Simulation summary

Q: What does rev-vdW-DF2 give for a substitutional F atom in the top layer of Mo(110) (F relaxes off the site) (remark: metastable, as the impurity lies lower away from the site)?
A: The height of F above the clean surface's top atoms is 1.32 Å, the displacement of F from the lattice site is 2.00 Å, the distance from F to the nearest Mo is 2.12 Å, the Bader charge of F is -0.71 e and the largest displacement of a host atom is 0.10 Å.

Task: estimate the rev-vdW-DF2 result for atomic F on the Si-terminated CoSi2(111) surface (the most weakly bound atom of an adsorbed layer of 4.0 F atoms/nm² (2 per cell), with the others left on the surface, most stable site).
Answer: height of F above the clean surface's top atoms 1.61 Å, distance from F to the nearest Si 1.63 Å, distance from F to the nearest other F of the layer 3.78 Å and Bader charge of F -0.83 e

Q: What does rev-vdW-DF2 give for the transition state for diffusion of F into the Al-terminated γ-TiAl(110) surface (indices of the four-atom cell, 1.5 F atoms/nm², between its most stable site on the surface and that up to 2.15 Å deep)?
A: The height of F above the clean surface's top atoms is -1.92 Å, the distance from F to the nearest Al is 1.83 Å, the distance from F to the nearest Ti is 1.97 Å and the Bader charge of F is -0.99 e.

Task: estimate the rev-vdW-DF2 result for F in place of one Ru atom 2.1 Å below the Al/Ru-terminated RuAl(110) surface (F relaxes off the site).
Answer: height of F above the clean surface's top atoms -2.34 Å, displacement of F from the lattice site 0.87 Å, distance from F to the nearest Al 2.05 Å, distance from F to the nearest Ru 2.32 Å, Bader charge of F -0.95 e and largest displacement of a host atom 0.12 Å

Q: What does rev-vdW-DF2 give for Ni/Si-terminated NiSi(111) with one Si atom 2.5 Å below the surface replaced by F (axes b < a < c)?
A: The height of F above the clean surface's top atoms is -2.75 Å, the displacement of F from the lattice site is 0.41 Å, the distance from F to the nearest Ni is 2.09 Å, the Bader charge of F is -0.73 e and the largest displacement of a host atom is 0.28 Å.

Task: estimate the rev-vdW-DF2 result for substitutional F at the Mo site 5.0 Å below the Si-terminated (112) surface of tetragonal MoSi2 (F relaxes off the site).
Answer: height of F above the clean surface's top atoms -5.54 Å, displacement of F from the lattice site 1.13 Å, distance from F to the nearest Si 1.73 Å, Bader charge of F -0.95 e and largest displacement of a host atom 0.21 Å

Q: What does rev-vdW-DF2 give for an interstitial F atom beneath the C54-TiSi2(111) surface with Si termination (axes a < b < c, 1.5 F atoms/nm², most stable site up to 2.15 Å deep) (remark: the clean surface is partly reconstructed)?
A: The height of F above the clean surface's top atoms is -1.90 Å, the distance from F to the nearest Si is 1.85 Å, the distance from F to the nearest Ti is 1.99 Å and the Bader charge of F is -0.93 e.

Task: estimate the rev-vdW-DF2 result for substitutional F at a top-layer Al site of the Al/Rh-terminated RhAl(110) surface (F relaxes off the site) (remark: metastable, as the impurity lies over 1 eV lower away from the site).
Answer: height of F above the clean surface's top atoms 1.26 Å, displacement of F from the lattice site 1.84 Å, distance from F to the nearest Rh 2.18 Å, Bader charge of F -0.65 e and largest displacement of a host atom 0.16 Å

Q: What does rev-vdW-DF2 give for Al/Co-terminated CoAl(110) with F at the transition state for inward diffusion (1.5 F atoms/nm², between its most stable site on the surface and that up to 2.15 Å deep)?
A: The height of F above the clean surface's top atoms is -1.09 Å, the distance from F to the nearest Al is 1.89 Å, the distance from F to the nearest Co is 2.04 Å and the Bader charge of F is -0.96 e.

Task: estimate the rev-vdW-DF2 result for F in place of one Ir atom 0.7 Å below the stepped Ir(211) surface (F relaxes off the site) (remark: metastable, as the impurity lies lower away from the site).
Answer: height of F above the clean surface's top atoms 0.07 Å, displacement of F from the lattice site 1.76 Å, distance from F to the nearest Ir 2.15 Å, Bader charge of F -0.59 e and largest displacement of a host atom 0.12 Å

Q: What does rev-vdW-DF2 give for Si/Ti-terminated Ti5Si3(0001) with one Ti atom 0.2 Å below the surface replaced by F (F relaxes off the site)?
A: The height of F above the clean surface's top atoms is 0.92 Å, the displacement of F from the lattice site is 2.04 Å, the distance from F to the nearest Ti is 2.01 Å, the Bader charge of F is -0.74 e and the largest displacement of a host atom is 0.42 Å.

Task: estimate the rev-vdW-DF2 result for fluorine incorporated at one Al lattice site 4.0 Å beneath the Al3Ti(110) surface (Al-terminated).
Answer: height of F above the clean surface's top atoms -3.62 Å, displacement of F from the lattice site 0.54 Å, distance from F to the nearest Ti 2.09 Å, Bader charge of F -0.84 e and largest displacement of a host atom 0.32 Å

Task: estimate the rev-vdW-DF2 result for F* on Si-terminated Mo3Si(110) (1.5 F atoms/nm², most stable site).
Answer: height of F above the clean surface's top atoms 1.75 Å, distance from F to the nearest Si 1.65 Å and Bader charge of F -0.85 e

Q: What does rev-vdW-DF2 give for F in place of one Ru atom in the top plane of the stepped Ru(10-15) surface (F relaxes off the site)?
A: The height of F above the clean surface's top atoms is 1.16 Å, the displacement of F from the lattice site is 2.09 Å, the distance from F to the nearest Ru is 2.06 Å, the Bader charge of F is -0.64 e and the largest displacement of a host atom is 0.11 Å.

Q: What does rev-vdW-DF2 give for the fluorine atom adsorbed on the (111) surface of rhodium (the most weakly bound atom of an adsorbed layer of 10.6 F atoms/nm² (6 per cell), with the others left on the surface, most stable site)?
A: The height of F above the clean surface's top atoms is 1.92 Å, the distance from F to the nearest Rh is 1.91 Å, the distance from F to the nearest other F of the layer is 2.95 Å and the Bader charge of F is -0.48 e.

Task: estimate the rev-vdW-DF2 result for substitutional F at a top-layer Al site of the Al/Sc-terminated Al3Sc(111) surface (F relaxes off the site).
Answer: height of F above the clean surface's top atoms 1.06 Å, displacement of F from the lattice site 2.37 Å, distance from F to the nearest Al 1.83 Å, distance from F to the nearest Sc 2.08 Å, Bader charge of F -0.89 e and largest displacement of a host atom 0.20 Å